formula; symmetry; system; functional; result
FeGa; R-3m; Sn substituting for Ga (site 1 of 3), 1 in 13; PBEsol; "lattice constant a 12.32 angstrom; unit cell dimension c 7.636 angstrom; average distance from the dopant site to its 12 nearest neighbors 2.592 angstrom; relative change in volume per atom 2.265 %"
Sc4InBiN2; P-6m2; -; r2SCAN; "lattice constant a 3.329 angstrom; unit cell dimension c 14.54 angstrom; density ρ 6.327 g/cm³; mean nearest-neighbor separation 2.463 angstrom; shortest interatomic distance d_min 2.227 angstrom"
WAl5; P6322; La substituting for W, 12.5% La; r2SCAN; "lattice constant a 4.922 angstrom; unit cell dimension c 8.973 angstrom; average distance from the dopant site to its 12 nearest neighbors 2.955 angstrom; relative change in volume per atom 3.851 %"
HfIr5Al4; P4/mmm; -; r2SCAN; "lattice constant a 2.974 angstrom; unit cell dimension c 16.00 angstrom; density ρ 14.64 g/cm³; mean nearest-neighbor separation 2.605 angstrom; shortest interatomic distance d_min 2.574 angstrom"
Mg3VRh4; R-3m; Cu substituting for Rh (next to 7 Mg, 6 Rh and 1 V), 1 in 16; r2SCAN; "lattice constant a 4.333 angstrom; unit cell dimension c 21.11 angstrom; average distance from the dopant site to its 14 nearest neighbors 2.847 angstrom; relative change in volume per atom 0.033 %"
Ag3Cu7; P4/mmm, #123; -; r2SCAN; "lattice constant a 2.864 angstrom; unit cell dimension c 16.10 angstrom; density ρ 9.657 g/cm³; mean nearest-neighbor separation 2.546 angstrom; shortest interatomic distance d_min 2.459 angstrom"
Nb4Sn2V; R-3m, #166; -; r2SCAN; "lattice constant a 4.733 angstrom; unit cell dimension c 20.05 angstrom; density ρ 8.456 g/cm³; mean nearest-neighbor separation 2.762 angstrom; shortest interatomic distance d_min 2.692 angstrom"
Pd3Se4; R-3m, #166; -; r2SCAN+rVV10; "lattice constant a 3.750 angstrom; unit cell dimension c 33.57 angstrom"
In2N3Sc; P-3m1, #164; -; r2SCAN; "lattice constant a 3.269 angstrom; unit cell dimension c 7.909 angstrom; density ρ 7.184 g/cm³; mean nearest-neighbor separation 2.291 angstrom; shortest interatomic distance d_min 2.260 angstrom"
AlGaP2; Pmm2, #25; -; r2SCAN; "lattice constant a 3.866 angstrom; length of lattice vector b 11.60 angstrom; unit cell dimension c 5.465 angstrom"
Ca2IrLa2; P2/m, #10; silver substituting for iridium, 1 of 6 replaced; r2SCAN; "lattice constant a 5.663 angstrom; length of lattice vector b 5.660 angstrom; unit cell dimension c 5.912 angstrom; average distance from the dopant site to its 6 nearest neighbors 3.016 angstrom; relative change in volume per atom 2.317 %"
Br3CsIn; P-1, #2; -; r2SCAN; "lattice constant a 6.216 angstrom; length of lattice vector b 8.065 angstrom; unit cell dimension c 9.377 angstrom; density ρ 3.705 g/cm³; mean nearest-neighbor separation 2.804 angstrom; shortest interatomic distance d_min 2.584 angstrom"
Al3InP4; P-4m2, #115; mercury substituting for aluminum (site 1 of 2), 1 of 12 replaced; r2SCAN; "lattice constant a 3.943 angstrom; unit cell dimension c 11.32 angstrom; average distance from the dopant site to its 4 nearest neighbors 2.536 angstrom; relative change in volume per atom 1.161 %"
NSc2SnTi; P4/mmm, #123; -; r2SCAN; "lattice constant a 4.497 angstrom; unit cell dimension c 4.113 angstrom"
CNTa4; C2/m, #12; -; r2SCAN; "lattice constant a 11.16 angstrom; length of lattice vector b 3.099 angstrom; unit cell dimension c 5.368 angstrom"
Rb5CuSb2; R-3m; -; HSE06; "lattice constant a 6.226 angstrom; unit cell dimension c 29.08 angstrom; density ρ 3.748 g/cm³; mean nearest-neighbor separation 3.276 angstrom; mean Sb NN distance 2.511 angstrom"
Ag3Al5; P3m1, #156; zinc substituting for silver (site 2 of 6), 5.56% Zn doping; r2SCAN; "lattice constant a 2.893 angstrom; unit cell dimension c 36.04 angstrom; average distance from the dopant site to its 12 nearest neighbors 2.851 angstrom; relative change in volume per atom -0.531 %"
AsCo2Sc5; Fmmm, #69; phosphorus substituting for arsenic, 1 of 4 replaced; r2SCAN; "lattice constant a 9.393 angstrom; length of lattice vector b 9.396 angstrom; unit cell dimension c 13.36 angstrom; average distance from the dopant site to its 8 nearest neighbors 2.820 angstrom; relative change in volume per atom -0.533 %"
B1 cadmium monosulfide; -; calcium substituting for cadmium, 1 of 16 replaced; PBEsol; "lattice constant a 5.413 angstrom; average distance from the dopant site to its 6 nearest neighbors 2.773 angstrom; relative change in volume per atom 0.902 %"
AlAs5Ga6Sb2; P1, #1; selenium substituting for antimony (next to 3 Al and 1 Ga), 1 of 6 replaced; r2SCAN; "lattice constant a 4.110 angstrom; length of lattice vector b 4.107 angstrom; unit cell dimension c 23.56 angstrom; average distance from the dopant site to its 4 nearest neighbors 2.566 angstrom; relative change in volume per atom -0.274 %"
BrIPb; Pnma, #62; indium substituting for lead, 1 of 8 replaced; r2SCAN; "lattice constant a 8.958 angstrom; length of lattice vector b 4.450 angstrom; unit cell dimension c 10.90 angstrom; average distance from the dopant site to its 8 nearest neighbors 3.398 angstrom; relative change in volume per atom 0.686 %"
Ti2Ru4PtAl3; R3m; -; r2SCAN; "lattice constant a 4.281 angstrom; unit cell dimension c 26.18 angstrom"
UNiSn; F-43m; Cu substituting for Ni, 1 in 8; PBEsol; "lattice constant a 6.310 angstrom; average distance from the dopant site to its 8 nearest neighbors 2.762 angstrom; relative change in volume per atom 0.670 %"
KSbZn; P-6m2, #187; aluminum substituting for zinc, 1 of 8 replaced; r2SCAN; "lattice constant a 4.522 angstrom; unit cell dimension c 5.386 angstrom; average distance from the dopant site to its 3 nearest neighbors 2.648 angstrom; relative change in volume per atom 0.869 %"